DFT results

Within PET-OMat-S (machine-learned potential), CdPb4STe4 (#160) is found to have a bulk modulus of 38 GPa.

Hf3Si3N8 (#166) was studied in DFT-PBEsol, where its bulk modulus equals 240 GPa.

ordered Sr2Si0.5Ge0.5O4 (#22) was studied in DFT-PBEsol, where its bulk modulus equals 88 GPa.

La3GeTe2 (P-3m1) was studied in DFT-PBEsol, where its bulk modulus equals 59 GPa.

Within PET-MAD-S 1.6 (machine-learned potential), PbLiSeI (#160) is found to have a bulk modulus of 26 GPa.

Within DFT-PBEsol, Al3Co4Si (#123) is found to have a bulk modulus of 201 GPa.

Within PET-OMat-S (machine-learned potential), Sn2YN3 (#164) is found to have a bulk modulus of 133 GPa.

Within DFT-PBEsol, CoMn3 (#221) (remark: doubtful) is found to have a bulk modulus of 310 GPa.